Computed values

We ran r2SCAN on a neutral Pt-on-Si antisite in CaPt4Si2 (space group P42/mnm) (28-atom cell) and found that its average outward relaxation of the first-neighbor shell around the defect is 0.164 Å and its max. displacement of host atoms is 0.227 Å.

When a Mo_Co (q = 0) center (site 1 of 3) in TaMoCo4 (space group C2/m, No. 12) (calculated in a cell of 36 atoms) is calculated with r2SCAN, the average outward relaxation of the first-neighbor shell around the defect is 0.044 Å and the max. displacement of host atoms is 0.077 Å.